Simulation summary

Task: estimate the ωB97M-V/SMD//B3LYP-D4 result for the aqueous oxidation of the Si-B bond of SiH2(OH)-BH3⁻ (a cluster model of boron-doped silicon) by H2O2 with HF (microsolvated by 3 additional waters, 1 M etchant with its components preassociated, oxidation in a single step) (remark: this method missed its lab check; probably too high, as this functional overestimates saddles with a long O-O bond).
Answer: electronic energy of the transition state relative to the separated reactants (Si-O forms, B-O forms, Si-B breaks, O-O breaks and H transfer) 79.8 kJ/mol